According to DFT-r2SCAN, KPb7Mo8O32 (space group #81) has a formation energy from the elements of -1.97 eV atom⁻¹. According to DFT-r2SCAN, Ta2CH (space group P3m1) has a formation energy from the elements of -0.54 eV atom⁻¹. According to DFT-r2SCAN, Zr16N17 (space group #166) has a formation energy from the elements of -1.86 eV atom⁻¹. According to DFT-r2SCAN, Zr5TiNi6SiAs5 (space group #11) has a formation energy from the elements of -0.93 eV atom⁻¹.